Calculated properties

| Formula | Functional | d(O–H) at the transition state for the bond being cleaved [Å] | Rigid-slab imaginary frequency at the first-order saddle point, given as a positive number [cm-1] | Bader charge on the adsorbate in the transition state (net) [e] | Zero-point energy contribution to the forward activation barrier [eV] |
|---|---|---|---|---|---|
| MoO(OH)Cl2* → MoO2Cl2* + H* on Mo(321) | rev-vdW-DF2 | 1.29 | 1393 | -2.16 | -0.18 |
| the reaction CH3OH* → CH3O* + H* on Rh(111) | rev-vdW-DF2 | 1.56 | 542 | -0.26 | -0.23 |
| CHOH* → HCO* + H* on Ir(211) | rev-vdW-DF2 | 1.43 | 940 | -0.01 | -0.18 |